First-principles data

formula & symmetry & system & functional & result \\
\hline
rhombohedral Mn$_{3}$Co$_{2}$Te$_{6}$ & R-3 & - & HSE06 hybrid DFT & density of states N(E) averaged over approximately E$_{F}$ ± 0.4 eV 0.292 states/eV per atom; spin polarization near the Fermi level 76.31 %; max. atomic spin moment m$_{s}$ 4.470 μ_B \\
orthorhombic Ba$_{2}$Al$_{4}$Si$_{3}$Ge & C222 & As replacing Si (5-fold site), site fraction 1/9 & DFT (PBEsol) & density of states N(E) averaged over approximately E$_{F}$ ± 0.4 eV 0.386 states/eV per atom \\